Calculations on the (110) surface of zinc-blende aluminium phosphide (11.7 Å film) with revPBE+D3(BJ) (remark: doubtful: it includes the strain energy of another functional's geometry) yield a surface energy of 1.26 J/m2.

With DFT (PBEsol), we obtain for ordered BeSe₀.₂₅S₀.₇₅ (P4̄3m) a volume of 14.8 Å³/atom.

Calculations on a free-standing 2D crystal of SnNb₃Se₆S₂ with WC yield a work function of 5.20 eV.

Calculations on 1T-hafnium disulphide (P3̄m1) with LAK (remark: doubtful: it includes the strain energy of another functional's geometry) yield a formation energy of -1.84 eV/atom.

With HSE06@PBE, we obtain for the (100) surface of Si3GeSn2 (Imm2) (6.2 Å film, hydrogen-capped) an ionization potential of 4.95 eV.

Calculations on a neutral C vacancy in Ge2SiC (P3m1) (36-atom cell) with DFT (PBEsol) yield a density of states within about 0.4 eV of the Fermi level of 0.163 states/eV per atom.

Calculations on neutral selenium on the tellurium site in a sheet of Sb₂Se₂Te (35-atom cell) with DFT (PBE) (remark: doubtful) yield an ionization potential of 4.94 eV.

Experiment gives bulk Si (BC8, Ia-3) a band gap of 0.03 eV (direct). Calculations on the (001) surface of Si (silicon) (Ia3̄) (6.7 Å film, hydrogen-capped) with HSE06 hybrid DFT yield a calculated band gap of 1.33 eV.

With RPBE+D3, we obtain for a free-standing 2D crystal of SnSSe (C2/m) (3 layers) a calculated smallest direct gap of 1.094 eV.

With PET-OMat-S+D3(BJ) (machine-learned potential), we obtain for tetragonal lead monoxide a shear modulus (Hill average) of 15.11 GPa, a Young's modulus (Hill average) of 38.65 GPa, an elastic constant C11 of 67.25 GPa, an elastic constant C12 of 61.19 GPa, an elastic constant C13 of 13.44 GPa and an elastic constant C33 of 22.63 GPa.

With WC, we obtain for a (110)-cut slab of LaSe (lanthanum monoselenide) (about 8 Å thick, with Lu for the outermost La) a density of states within about 0.2 eV of the Fermi level of 0.647 states/eV per atom.

When PbSe (Fm-3m) is measured, the electron affinity is 4.2 eV. With DFT-LDA, we obtain for the (110) surface of B1 lead(II) selenide (17.6 Å film) an electron affinity of 4.22 eV.

Calculations on the (112̄0) surface of ordered Mg₀.₅Zn₀.₅Se (R3m) (8.2 Å film) with HSE06 hybrid DFT yield a calculated band gap of 3.32 eV.

Calculations on a free-standing 2D crystal of MnPSe₃ (manganese phosphorus triselenide) (C2/m) (2 layers) with DFT-LDA yield a work function of 5.02 eV.

Calculations on the (112̄0) surface of Ge₂SbAuTe₅ (P3m1) (8.6 Å film) with DFT (PBE) yield an electron affinity of 4.29 eV.

With optB88-vdW, we obtain for WNbS₂Se₂ (P3m1) a density of states within about 0.4 eV of the Fermi level of 0.390 states/eV per atom.

With DFT (PBEsol), we obtain for a neutral oxygen self-interstitial in IrRhO₄ (Cmmm) (24-atom cell) a density of states within about 0.4 eV of the Fermi level of 0.461 states/eV per atom.

With r2SCAN meta-GGA, we obtain for Sn₄Si₄C₅Ge₃ (Pm) a density of states within about 0.4 eV of the Fermi level of 0.119 states/eV per atom.

Calculations on InS (P63/mmc) with r²SCAN+rVV10 yield a hole mass (harmonic mean over directions) of 0.342 m_e.

Calculations on NbTiO4 (I-4m2) with DFT (PBE) yield a volume of 12.5 Å³/atom.

With DFT-LDA, we obtain for a neutral H interstitial in spinel MgGa2O4 (Fd-3m) (28-atom cell) a largest shift of a host atom of 0.305 Å.

Calculations on a (110)-cut slab of FeNi (about 9 Å thick ({100} on the underlying cubic axes), with Ru for the outermost Fe) with DFT (PBE) yield a magnetic moment of 1.46 μB/atom.

Calculations on ZnAuTi₂Hf₂ (Cm) with r2SCAN meta-GGA (remark: doubtful: it includes the strain energy of another functional's geometry) yield a formation energy of -0.30 eV/atom.

Experimentally, CdGa2S4 (I-4) has a band gap of 3.44 eV (single crystal, photoelectric measurements). With rSCAN, we obtain for CdGa2S4 (Fd-3m) a calculated widest gap near the Fermi level of 1.892 eV and a calculated gap between filled and empty levels of 1.892 eV.